Simulation summary

1. tetragonal NbCo2Al3 [P4/mmm], (110) surface plane, film 8.0 angstroms in thickness: HSE06 hybrid DFT vacuum work function 4.46 eV